First-principles data

| formula | functional | result |
|---|---|---|
| LaOCl on InSe | HSE06 with r2SCAN's spin-orbit shift | calculated energy gap of InSe 2.39 eV; calculated energy gap of LaOCl 5.90 eV |
| GaSe/W0.75Mo0.25Se2 vdW heterojunction | HSE06 with r2SCAN's spin-orbit shift | calculated energy gap of W0.75Mo0.25Se2 1.74 eV; calculated energy gap of GaSe 2.98 eV |
| Ca(OH)2 on GaSe | HSE06 with r2SCAN's spin-orbit shift | calculated energy gap of GaSe 2.98 eV; calculated energy gap of Ca(OH)2 5.13 eV |
| CdPSe3/GeSe vdW heterojunction | HSE06 with r2SCAN's spin-orbit shift | calculated energy gap of GeSe 1.82 eV; calculated energy gap of CdPSe3 2.37 eV |
| ZrS2/HfS3 vdW heterojunction | HSE06 with r2SCAN's spin-orbit shift | calculated energy gap of HfS3 1.94 eV; calculated energy gap of ZrS2 1.98 eV |
| CdPSe3 on SnS2 | HSE06 with r2SCAN's spin-orbit shift | calculated energy gap of SnS2 2.46 eV; calculated energy gap of CdPSe3 2.37 eV |
| MoTe2/W0.25Mo0.75Te2 vdW heterojunction | HSE06 with r2SCAN's spin-orbit shift | calculated energy gap of W0.25Mo0.75Te2 1.33 eV; calculated energy gap of MoTe2 1.37 eV |
| PtTeSe/HfS2 vdW heterojunction | HSE06 with r2SCAN's spin-orbit shift | calculated energy gap of HfS2 2.01 eV; calculated energy gap of PtTeSe 1.13 eV |
| MoTeSe/GaSe vdW heterojunction | HSE06 with r2SCAN's spin-orbit shift | calculated energy gap of GaSe 2.98 eV; calculated energy gap of MoTeSe 1.59 eV |
| antimonene/WS2 vdW heterojunction | HSE06 with r2SCAN's spin-orbit shift | calculated energy gap of WS2 2.04 eV; calculated energy gap of antimonene 1.47 eV |
| MoSi2N4/GaSe vdW heterojunction | HSE06 with r2SCAN's spin-orbit shift | calculated energy gap of GaSe 2.98 eV; calculated energy gap of MoSi2N4 2.40 eV |
| MoSSe/WSe2 vdW heterojunction | HSE06 with r2SCAN's spin-orbit shift | calculated energy gap of WSe2 1.72 eV; calculated energy gap of MoSSe 1.94 eV |
| MoS2 on Mo0.75W0.25Te2 | HSE06 with r2SCAN's spin-orbit shift | calculated energy gap of Mo0.75W0.25Te2 1.33 eV; calculated energy gap of MoS2 2.07 eV |
| HfSe3/InSe vdW heterojunction | HSE06 with r2SCAN's spin-orbit shift | calculated energy gap of InSe 2.39 eV; calculated energy gap of HfSe3 1.05 eV |
| BiOCl/MoO3 vdW heterojunction | HSE06 with r2SCAN's spin-orbit shift | calculated energy gap of MoO3 3.04 eV; calculated energy gap of BiOCl 3.51 eV |
| PtTe2/MgAl2S4 vdW heterojunction | HSE06 with r2SCAN's spin-orbit shift | calculated energy gap of MgAl2S4 3.02 eV; calculated energy gap of PtTe2 0.646 eV |
| MgCl2 on GaTe | HSE06 with r2SCAN's spin-orbit shift | calculated energy gap of GaTe 2.11 eV; calculated energy gap of MgCl2 7.44 eV |
| MoSeTe/MoSe2 vdW heterojunction | HSE06 with r2SCAN's spin-orbit shift | calculated energy gap of MoSe2 1.79 eV; calculated energy gap of MoSeTe 1.59 eV |
| HfS2/SbI3 vdW heterojunction | HSE06 with r2SCAN's spin-orbit shift | calculated energy gap of SbI3 2.42 eV; calculated energy gap of HfS2 2.01 eV |
| InOBr/MoO3 vdW heterojunction | HSE06 with r2SCAN's spin-orbit shift | calculated energy gap of MoO3 3.04 eV; calculated energy gap of InOBr 3.65 eV |
| ZrSeS/BiTeI vdW heterojunction | HSE06 with r2SCAN's spin-orbit shift | calculated energy gap of BiTeI 1.17 eV; calculated energy gap of ZrSeS 1.38 eV |
| MgCl2/GeH vdW heterojunction | HSE06 with r2SCAN's spin-orbit shift | calculated energy gap of GeH 1.95 eV; calculated energy gap of MgCl2 7.44 eV |
| MoSeS/PtSSe vdW heterojunction | HSE06 with r2SCAN's spin-orbit shift | calculated energy gap of PtSSe 2.11 eV; calculated energy gap of MoSeS 1.94 eV |
| In2Se3-tet/arsenene vdW heterojunction | HSE06 with r2SCAN's spin-orbit shift | calculated energy gap of arsenene 2.12 eV; calculated energy gap of In2Se3-tet 1.50 eV |
| ScOBr on ZrSSe | HSE06 with r2SCAN's spin-orbit shift | calculated energy gap of ZrSSe 1.38 eV; calculated energy gap of ScOBr 4.83 eV |
| SrFI/SnS2 vdW heterojunction | HSE06 with r2SCAN's spin-orbit shift | calculated energy gap of SnS2 2.46 eV; calculated energy gap of SrFI 5.42 eV |